Computed values

crystal, space group, case, functional, remark, result
"SiCl₂F_ad → SiCl₂_ad + F_ad on RhSi(011) (MnP-type, Si-terminated, axes b < a < c)", -, -, rev-vdW-DF2, -, F-Si distance in the transition state (breaking bond) 2.04 Å; magnitude of the transition state's imaginary frequency (rigid slab) 166 cm-1; net Bader charge on the adsorbate in the transition state -0.30 e; zero-point correction to the forward barrier -0.03 eV
amorphous InGaZnO4 of low density (5.53 g/cm³), -, "In atom (with a share of the trapped electrons; neighbours O at 2.15, 2.16, 2.21 and 2.23 Å; nearest metal In at 2.89 Å; 2.04 Å from the defect) at an O vacancy (charge 0; the missing O was bonded to 2 In and 1 Ga; nearest metals In at 1.9 Å, In at 2.0 Å, Ga at 2.9 Å, Zn at 3.9 Å and Zn at 4.0 Å)", r2SCAN meta-GGA, a learned potential made the glass, gain of s electrons in the atom's sphere (relative to the same atom without the defect) 0.09
clean TiN(100), -, "ordered monolayer of the carboxylic acid C13H10O2 (R-COOH → RCOO* + ½ H2, R = biphenyl-4-yl), Γ = 3.74 molecules nm⁻², 1/cell", rev-vdW-DF2, this kind of calculation missed its lab check, "monolayer thickness (from the uncoated surface's top atom to the molecules', not counting H) 10.5 Å"
gas-phase reaction SiH3(NsBu2) + NH3 → SiH2(NH2)(NsBu2) + H2, -, -, transition-state theory on ωB97M(2)//PBE0-D3(BJ), not checked against measurements; the barrier from the reactants' complex may be much higher, log10 of the rate per molecule in s⁻¹ under 100 Pa of the co-reactant (200 °C) -16.1; log10 of the rate per molecule in s⁻¹ under 100 Pa of the co-reactant (300 °C) -13.0; log10 of the rate per molecule in s⁻¹ under 100 Pa of the co-reactant (400 °C) -10.8
asymmetric Σ17 61.9° (1 -5 5)/(-7 -1 1) GB in fluorite-type CoSi₂ with interstitial C, -, "stability rank 14 (of 107 sites, from the most stable down) by ML interatomic potential, 0.99 solute atoms per nm² of area", r2SCAN + Landauer transport, this method missed its lab check on pure metals' clean boundaries; may not be converged, specific resistance added to the clean boundary's -0.21 fΩ m²; specific resistance 2.76 fΩ m²; mean electron reflection probability (incident from the (1 -5 5) grain) 68.9 %; mean electron reflection probability (incident from the (-7 -1 1) grain) 68.5 %; Landauer conductance per area 0.2491 ×10¹⁵ S/m²
bare Mo(110), -, "reaction Mo(NtBu)2(NMe2)2 → Mo(NtBu)2(NMe2)* + NMe2* (Mo(NtBu)2(NMe2)2 = bis(tert-butylimido)bis(dimethylamido)molybdenum) at a full inhibitor layer of butanethiol (bound by BuSH → C4H9S* + ½ H2; 5.9 per nm²), less one molecule per cell,, 1.54 nm² cell", r2SCAN+rVV10, "not checked against measurements; a structure isn't fully relaxed; a surface atom is drawn up, over an unknown barrier; from a constrained structure, not a true saddle; its electronic state is in doubt", "transition-state energy (relative to the separated reactants) 5.27 eV; activation barrier (from the adsorbed state) 5.98 eV; shift of the transition-state energy by the inhibitor (inhibited less uninhibited surface, each at its best site) 9.93 eV"
Si₃N₄ in non-crystalline form, -, "reaction Si-N + HF → Si-F + H-N of one molecule with one Si-N bond, at one 1.66 Å bond picked for a low product, with the attacked Si bonded to 4 N, and the leaving N to 2 Si at an angle of 113° to the bond, before the molecule comes", r2SCAN+rVV10, a learned potential made the glass, Bader charge of the attacked Si 3.06 e; Bader charge of the leaving N -2.21 e
gas-phase ion-pair formation e⁻ + ZnMe(SH) → Zn(SH)⁻ + CH3⁺ + e⁻, -, -, ωB97M-V//ωB97X-D3(BJ), not checked against measurements, thermochemical threshold energy at 0 K 11.14 eV
"hydroxylated wurtzite ZnO(0001), with 5.6 bridging OH per nm²", -, "C atom (in C2H5Zn; bonded to 3 H and C) of the adsorbed product of the step O-H* + ZnEt2 → O-ZnEt* + C2H6, coverage 0.92 per nm²", PBEsol ΔSCF on r2SCAN+rVV10 geometries, not checked against measurements; the slab has an unscreened polarization field; the product may have lower forms, core-level C 1s binding-energy shift (relative to C bonded to 3 H and C in gaseous ZnEt2) -2.23 eV
gas-phase electron-impact dissociative ionization GaCl₃(CO) + e⁻ → CO⁺ + GaCl₃ + 2e⁻, -, -, CCSD(T)//ωB97X-D3(BJ), not checked against measurements, thermochemical threshold energy at 0 K 14.30 eV
gaseous Ir(C5Me5)(CO)2, -, -, ωB97M-V//PBE0-D3(BJ), -, ground-state spin multiplicity 1
VN, P-6m2, "Co migration by the vacancy mechanism, on V's site, paired with a vacancy of V", optB86b-vdW on r2SCAN geometries, not checked against measurements; activation energies built on it missed their lab check, migration barrier (within the (001) plane) 2.20 eV; upper bound on the migration barrier (in all three dimensions) 2.88 eV; top of the highest hop in which the guest moves (above the lowest guest-vacancy pair) 1.95 eV
Ge, "Fd-3m, cubic", "ordered Mg-for-Ge substitution (1 per 16 Ge sites), cell formula Ge₁₅Mg, SG F-43m, charge 0", RPBE, -, mean lattice constant a (of the host's cell) 5.874 Å
zinc-blende AlP, F-43m, "C on P's site, charge -1", DFT (PBEsol), -, on-site force constant of C (in any direction) 15.5 eV/Å²
benzaldehyde adsorbed on amorphous SiO2 with 4.1 Si-CH3 per nm², -, "coverage 0.69 per nm², reacted: C8H9O (with CH3 from the surface, on Si)", rev-vdW-DF2//r2SCAN+rVV10, "not checked against measurements; one small patch, and a learned potential made the glass; other products may be lower", reactive adsorption energy from the gas (negative if exothermic) -1.72 eV
α-AlF3(01-12) at its fivefold site, -, "reaction Al* + 3 F* + HI(g) → Al vacancy + AlF2I(g) + HF(g) at a top Al atom (originally bonded to 5 F), 1.92 nm² cell", HSE06-D3(BJ)//r2SCAN+rVV10, r2SCAN+rVV10 missed its lab check on which materials etch, overall reaction energy per atom removed 5.45 eV
tetragonal Mo₅Si₃, "I4/mcm, tetragonal", "interstitial silicon, two Si atoms sharing one Si site, pair axis roughly ∥ ⟨001⟩", r2SCAN + dilute-defect thermodynamics with r2SCAN vibrations, not checked against measurements, log10 of the equilibrium concentration per lattice site at 400 °C (stoichiometric crystal) -33.0; log10 of the equilibrium concentration per lattice site at 400 °C (0.2 at.% excess Mo) -37.0; log10 of the equilibrium concentration per lattice site at 400 °C (0.2 at.% excess Si) -28.5
reaction SiCl2OCH(CH2N(CH3)2)(CH3)* → dmap* + SiCl2* on Ni/Si-terminated NiSi(010) (axes b < a < c), -, dmap: 1-dimethylamino-2-propoxide, RPBE//rev-vdW-DF2, not checked against measurements; the surface itself rearranges, reaction energy (each species adsorbed separately) 0.00 eV
gas-phase silylation Ni(CH2CHCH2)Cp + SiH4 → Ni(CH2CHCH2)(SiH3) + CpH, -, -, ωB97X-D3(BJ), -, reaction entropy at 298 K and 1 bar 50.4 J/(mol K); zero-point contribution to the reaction enthalpy 4.1 kJ/mol
fluorosilicate glass (SiOF) with 7% F (modelled as Si36F8O68), -, "reaction Si-O + HCl → Si-Cl + H-O of one molecule with one Si-O bond, at one 1.63 Å bond picked for a low transition state, with the attacked Si bonded to 4 O, and the leaving O to 2 Si at an angle of 132° to the bond, before the molecule comes", r2SCAN+rVV10, the glass is a bond-switching model, Bader charge of the attacked Si 3.28 e; Bader charge of the leaving O -1.62 e
interstitial H near the interfaces of the Si(001)/SiO₂/Hf₀.₅Zr₀.₅O₂ stack, -, "1.0 Å into Si, measured from interface 1, the upper (001) Si face in contact with SiO₂, 2 Si bonds (q = +1), 1 Si bonds (q = -1)", HSE06 hybrid DFT, one site in one model; a lower state of another sort isn't counted; not converged with the cell's size; its depth differs with its charge; this method missed its lab check, effective correlation energy U (charge 0) -0.70 eV
layered hexagonal (held flat) Al0.75Sc0.25N with Mg on 2.08% of the cation sites and O on 2.08% of the anion sites, -, "stress-free, one quasi-random Al35Sc12MgN47O cell", DFT (PBEsol), not checked against measurements, lattice constant a 3.405 Å; lattice constant c 4.244 Å
dissociative electron capture by gaseous RhS₂ to give RhS⁻ and atomic sulfur, -, -, CCSD(T)//ωB97X-D3(BJ), "not checked against measurements; some of this molecule's thresholds have a large triples correction; a ground state's spin is unsure; a species has a lower, rearranged form", thermochemical threshold energy at 0 K 1.42 eV
bare ruthenium(0001), -, "reaction Hf(NEtMe)4 → C12H31HfN4* + H* (by C-H scission; Hf(NEtMe)4 = tetrakis(ethylmethylamido)hafnium) at a full inhibitor layer of acetylacetone (enol) (bound by Hacac → C5H7O2* + ½ H2; 2.5 per nm²), less one molecule per cell,, supercell area of 1.57 nm²", r2SCAN+rVV10, "not checked against measurements; a product has no bond to the surface, and might desorb", reaction energy (from the separated reactants to the adsorbed products) -0.79 eV
"breaking of the Si-O bond in a cluster model of SiO₂, Si(OH)₂F-OSi(OH)₃, on reaction with HF₂⁻ in the aqueous phase", -, "explicit solvation by 3 further H2O, 1 mol dm⁻³ etchant, by an associative mechanism", LC-ωPBE-D3(BJ)/SMD//B3LYP-D4, this method missed its lab check, "Gibbs energy of the reactant complex relative to the separated reactants (25 °C) -3.0 kJ/mol; Gibbs energy of the first transition state relative to the separated reactants (Si-F forms and H transfer, 25 °C) 22.8 kJ/mol; Gibbs energy of the first intermediate relative to the separated reactants (adduct, 25 °C) 2.8 kJ/mol; Gibbs energy of the second intermediate relative to the separated reactants (adduct, 25 °C) 28.7 kJ/mol; Gibbs energy of the third transition state relative to the separated reactants (Si-O breaks, 25 °C) 42.6 kJ/mol; Gibbs energy of the product complex relative to the separated reactants (25 °C) -3.9 kJ/mol"
rock-salt MgO, -, "beryllium substitutional on magnesium, charge state 0, optimized geometry with off-center Be, 1E20 defects/cc", HSE06 (partly with r2SCAN force constants) + T-matrix and Boltzmann transport, the same calculation in r2SCAN missed its lab check, mean phonon-defect scattering rate from the force-constant change alone (2 THz) 0.54 ns⁻¹; mean phonon-defect scattering rate from the force-constant change alone (3 THz) 3.2 ns⁻¹; mean phonon-defect scattering rate from the force-constant change alone (4 THz) 16 ns⁻¹; mean phonon-defect scattering rate from the force-constant change alone (6 THz) 160 ns⁻¹; mean phonon-defect scattering rate from the force-constant change alone (8 THz) 91 ns⁻¹; mean phonon-defect scattering rate from the force-constant change alone (12 THz) 130 ns⁻¹
bare C54-TiSi2(001), -, "Cl atom (bonded to Si, and to Ti of the surface; one of 2 alike) of intact adsorbed SiHCl3, coverage 0.64 per nm²", r2SCAN ΔSCF on r2SCAN+rVV10 geometries, "its lab check passed, but had no case like this; the thin slab distorts; the surface is metastable, as it has a lower form; at best metastable, as a reacted form is lower", "core-level Cl 2p3/2 binding energy (from the Fermi level, calibrated to one measured line) 201.13 eV"
H at an interstitial site in amorphous In-Ga-Zn oxide (In:Ga:Zn = 2:1:3 at. ratio), -, "q = -1, O–H group with O–Zn = 2.12 Å, O–In = 2.24, 2.26 Å, H···O = 1.62 Å to the next O", r2SCAN meta-GGA, a learned potential made the glass; this method's wavenumbers just missed their lab check, harmonic O-H stretch wavenumber 2882 cm-1; O-H bond length 1.006 Å; Bader charge of H 0.61 e
isolated system of one neutral iron atom and one neutral technetium atom, -, "different orbitals for different spins, lowest state found", scalar-relativistic r2SCAN, "spin-contaminated, so the true ground state's may differ", net number of unpaired spins (0.6 Å apart) 3; net number of unpaired spins (1.8 Å apart) 3
OH-terminated amorphous Ta₂O₅ (4.7 OH nm⁻²), -, "reaction O-H* + MoO2Cl2 → O-MoOCl2(OH)* at a full inhibitor layer of aniline (bound by aniline + OH* → C6H6N* + H2O; 3.9 per nm²), less one molecule per cell,, supercell area of 1.27 nm²", optB88-vdW//r2SCAN+rVV10, not checked against measurements; one patch of a glass that a learned potential made; the slab has a lower form, reaction energy (from the separated reactants to the adsorbed products) -0.83 eV
isolated Mo adatom on Cu(111) whose top layer contains Ag at a fraction of 1/4, -, -, RPBE, not checked against measurements; the added element's arrangement is assumed, hopping diffusion barrier in the easiest direction 0.341 eV
"hydroxylated m-HfO₂(-111) surface (OH coverage: 2.3 nm⁻² terminal, 2.3 nm⁻² bridging)", -, "band of the Hf-Cl stretch of Cl bonded to Hf (mixed with the skeletal bend at Hf bonded to three Cl and three O; skeletal bend at Hf bonded to Cl and six O; one mode per cell) at the reacting site after the step O-H* + HfCl4 → O-HfCl3* + HCl, simulation cell of 1.3 nm²", r2SCAN+rVV10, "such values missed their lab check in r2SCAN+rVV10; the product may have lower forms; less sure, as it couples to atoms that were held", harmonic wavenumber 360 cm-1; harmonic wavenumber with D in place of H 357 cm-1